DFT results

crystal	symmetry	system	method	remark	result
Ba4 Hf3 S10	No. 139	conduction electrons	r²SCAN + SOC	The undoped crystal's own electrons and holes change the coefficient by 10 μV/K or more up to 10¹⁸ per cm³ at 900 K, and the second set's often at heavier doping and lower temperature too. Those values hang on the gap, and on giving electrons and holes the same relaxation time. r2SCAN usually makes a gap too narrow. HSE06 gives these bands a gap of 1.43 eV	900 K Seebeck coefficient when doped to 1e+18 carriers per cubic centimeter -502 μV/K; 900 K Seebeck coefficient when doped to 1e+19 carriers per cubic centimeter -348 μV/K; 900 K Seebeck coefficient when doped to 1e+20 carriers per cubic centimeter -160 μV/K
zirconium monochloride (ZrCl)	No. 166	conduction electrons	r²SCAN + SOC	The undoped crystal's own electrons and holes change the coefficient by 10 μV/K or more up to 10²¹ per cm³ at 300 K, up to 10²¹ at 600 K and up to 10²¹ at 900 K, and the second set's often at heavier doping and lower temperature too. Those values hang on the overlap, and on giving electrons and holes the same relaxation time. r2SCAN can close a real gap. HSE06 gives these bands no gap	900 K Seebeck coefficient when doped to 1e+18 carriers per cubic centimeter -47 μV/K; 900 K Seebeck coefficient when doped to 1e+19 carriers per cubic centimeter -47 μV/K; 900 K Seebeck coefficient when doped to 1e+20 carriers per cubic centimeter -52 μV/K; 900 K Seebeck coefficient when doped to 1e+21 carriers per cubic centimeter -82 μV/K